At the r²SCAN+rVV10 level, AlSb(110)/AgGaTe2(110) shows an ideal work of adhesion of 1.13 J/m², a shortest interatomic distance across the interface of 2.63 Å and a dipole-induced energy shift at the interface of 0.01 eV.
At the r²SCAN+rVV10 level, P-6m2 InSe(0001) on Fm-3m CaS(100) shows an ideal work of separation (W_sep) of 0.27 J/m², a shortest interatomic distance across the interface of 3.44 Å and a dipole-induced potential shift at the interface of 0.18 eV.
At the r²SCAN+rVV10 level, monolayer h-BN on Zr(0001) shows a work per unit area to rigidly separate the interface of 1.440 J/m², a sheet-to-surface distance of 2.357 Å, a contact work function of 4.318 eV and an E_vac(with sheet) − E_vac(without sheet) of -1.201 eV.
At the a dielectric-dependent hybrid + spin-orbit coupling level, β-Al0.75In0.5Ga0.75O3/β-Al0.25Ga1.75O3 on β-Ga2O3(001) shows a barrier height for electrons going from the first layer to the second layer of 0.125 eV, a computed Eg(first layer) of 4.990 eV and a computed Eg(second layer) of 5.231 eV.
At the r²SCAN+rVV10 level, Ni3Ge(100)/PrOCl(001) (remark: this method failed a lab check: work of separation) shows an ideal work of separation (W_sep) of 0.95 J/m².
According to r²SCAN+rVV10, CoAl(110) on a β-gallia-structured Al2O3(100) substrate (remark: this method failed a lab check: a work of adhesion's change between two substrates) has a separation work of 0.47 J/m², a work of adhesion Wad (at most 2γ_metal) of 0.47 J/m² and a contact angle θ of 145 °.
According to DFT-r2SCAN, P_As at the TiN(001)/In0.5Ga0.5As(001) interface (1.44×10¹⁴ cm⁻²) (remark: an idealized interface; this method failed its lab check on Si and Ge) has an interfacial segregation energy relative to bulk In0.5Ga0.5As of -0.10 eV.
According to HSE06 + spin-orbit coupling, Ge/Si0.375Ge0.625 on Ge(110) has a barrier height for electrons going from the first layer to the second layer of -0.056 eV, a barrier height for holes going from the first layer to the second layer of 0.243 eV, a computed Eg(first layer) of 0.716 eV and a computed Eg(second layer) of 0.903 eV.
According to r²SCAN+rVV10, NiTe2(0001)/KNdTe2(0001) has a shortest interatomic distance across the interface of 3.36 Å and a dipole-induced potential shift at the interface of 2.32 eV.
At the r²SCAN+rVV10 level, CaPdF6(01-12)/Cu3TaS4(110) shows an ideal work of separation (W_sep) of 0.59 J/m², a shortest interatomic distance across the interface of 1.88 Å and a dipole-induced potential shift at the interface of 1.68 eV.
At the r²SCAN+rVV10 level, I-42d SiO2(110) on Pm-3m CsAu(110) shows an ideal work of separation (W_sep) of 1.23 J/m², a shortest interatomic distance across the interface of 2.34 Å and a dipole-induced potential shift at the interface of 3.31 eV.
At the r²SCAN+rVV10 level, Ta4AlC3(0001)/Ni3Sn4(100) shows an ideal work of separation (W_sep) of 3.37 J/m², a shortest interatomic distance across the interface of 2.42 Å and a contact potential across the interface of 0.48 eV.
According to HSE06 + spin-orbit coupling, InxGa1−xN (x = 0.0625)/AlxGa1−xN (x = 0.1875), strained to Al0.5Ga0.5N (0001) has a barrier height for electrons going from the first layer to the second layer of 0.415 eV, a computed Eg(first layer) of 2.997 eV and a computed Eg(second layer) of 3.648 eV.
At the dielectric-dependent PBE0 level, amorphous Ca0.5P0.5O1.5N0.17 on Ge (remark: a learned potential made the glass; this method failed its lab check) shows a computed band gap of the dielectric of 7.664 eV.
According to DFT-r2SCAN, the Ge(111)–NiSi interface has a specific interfacial energy of 0.98 J/m².
According to HSE06 with r²SCAN's spin-orbit shift, PtSe2 on ZrSe3 has a computed Eg(bottom layer) of 1.222 eV and a computed Eg(top layer) of 1.741 eV.